DFT results

Task: estimate the hybrid DFT (HSE06) result for KHCl2 (I4/mcm) (on the lattice of KHBr2).
Answer: calculated VBM–CBM gap 6.39 eV

Q: What does WC give for hexagonal AgCuGa2O4 (silver copper gallium oxide) (P-6m2) (under biaxial strain of -3.6% in the (0001) plane)?
A: The calculated VBM–CBM gap is 0.46 eV.

Task: estimate the hybrid DFT (HSE06) result for Ta2AuAl (Cmm2).
Answer: calculated VBM–CBM gap 0.00 eV

Q: What does DFT-PBEsol give for tetragonal HfV3P2 (hafnium vanadium phosphide) (I4mm) (under biaxial strain of +1.5% in the (110) plane)?
A: The calculated VBM–CBM gap is 0.00 eV.

Q: What does DFT (r2SCAN) give for K4H4TeS3 (P1)?
A: The direction-averaged optical dielectric constant is 3.436 and the n_∞ (orientational average) is 1.854.

Task: estimate the SevenNet-l3i5 (machine-learned potential) result for tetragonal CoAlGe (cobalt aluminum germanide) (P4/nmm).
Answer: cell volume per atom 14.4 A^3/atom

Q: What does hybrid DFT (HSE06) give for orthorhombic Li2ZrO3 (lithium zirconium oxide) (Cmmm)?
A: The lowest Γ-point phonon frequency excluding acoustic modes (imaginary reported as negative) is 224.5 cm^-1.

Task: estimate the optB88-vdW result for Cs2TeF4Cl2 (I4/mmm).
Answer: enthalpy of formation -2.30 eV per atom

Q: What does DFT (r2SCAN) give for rhombohedral Sn2Si7C (R3m) (under biaxial strain of -0.75% in the (0001) plane)?
A: The cell volume per atom is 20.4 A^3/atom.

Task: estimate the DFT (r2SCAN) result for hexagonal Mo3AsP2 (P-62c).
Answer: enthalpy of formation -0.55 eV per atom

Task: estimate the MS1 result for orthorhombic ZrTi2Si6 (zirconium titanium silicide) (C222).
Answer: cell volume per atom 15.0 A^3/atom

Task: estimate the hybrid DFT (HSE06) result for monoclinic Pb5S2SeTe2 (C2/m) (remark: doubtful).
Answer: average electron effective mass 0.15 m0

Task: estimate the DFT-PBEsol result for tetragonal Sr4Sb2O (I4mm) (remark: doubtful).
Answer: static k value 23.5

Q: What does DFT-PBEsol give for RhAl3 (Pm-3n)?
A: The enthalpy of formation is -0.59 eV per atom.

Task: estimate the DFT (r2SCAN) result for K3Zn2F7 (I4/mmm) (+0.8% biaxial strain in the (100) plane).
Answer: strain energy 0.688 meV per atom and mean in-plane normal stress in the tension-positive convention 0.940 GPa

Q: What does HSE06+D3 give for monoclinic AuNCO (P21/m) (using the AgNCO cell parameters)?
A: The calculated lowest direct bandgap is 4.474 eV.

Task: estimate the DFT (r2SCAN) result for trigonal ScCuS2 (scandium copper sulfide) (P3m1) (remark: without LO-TO splitting).
Answer: maximum zone-center phonon frequency (no LO-TO splitting) 371 cm^-1

Q: What does DFT-PBEsol give for trigonal Pb3S2Se (P-3m1)?
A: The bulk modulus B_0 is 58 GPa.

Task: estimate the DFT (LDA) result for tetragonal AgBiOSe (P4/nmm).
Answer: G_H 38.77 GPa, Hill-averaged Young's modulus 101.5 GPa, single-crystal elastic constant C11 149.6 GPa, single-crystal elastic constant C12 81.40 GPa and single-crystal elastic constant C13 61.92 GPa

Task: estimate the hybrid DFT (HSE06) result for BeMg3S4 (I-42m).
Answer: cell volume per atom 20.3 A^3/atom

Task: estimate the HSE06+D3(BJ) result for trigonal ZrP2O6F2 (P-3m1) (under biaxial strain of +2% in the (0001) plane).
Answer: calculated lowest direct bandgap 5.830 eV, strain energy 6.510 meV per atom and mean in-plane normal stress in the tension-positive convention 3.881 GPa

Task: estimate the PET-OMAD-S (machine-learned potential) result for hexagonal Ca2Zn2SiGa (P-6m2).
Answer: single-crystal elastic constant C44 37.06 GPa, Hill-averaged Poisson ratio 0.238, polycrystalline longitudinal elastic wave velocity v_l 4.565 km/s, polycrystalline shear wave velocity 2.679 km/s and Debye temperature Θ_D from the average sound velocity 322.4 K

Q: What does DFT-PBEsol give for hexagonal Zn4InGaO7 (zinc indium gallium oxide) (P63/mmc) (under biaxial strain of -1.2% in the (0001) plane) (remark: without LO-TO splitting)?
A: The maximum zone-center phonon frequency (no LO-TO splitting) is 623 cm^-1.

Task: estimate the r2SCAN+D4 result for trigonal Na6OS2 (P-3m1) (remark: without LO-TO splitting).
Answer: maximum zone-center phonon frequency (no LO-TO splitting) 418 cm^-1